First-principles data

At the r²SCAN level, La2MnAgC (No. 123) shows an average volume per atom of 22.6 Å^3/atom.

At the r²SCAN level, CsRuAgH6 (Cm) shows an average volume per atom of 13.1 Å^3/atom.